Calculated properties

PBE+D3 predicts that a neutral O interstitial in beta-Si3N4 (P63/m) (28-atom cell, Si-rich) (remark: doubtful: it includes the strain energy of another functional's geometry) has a defect formation enthalpy ΔHf of 2.36 eV.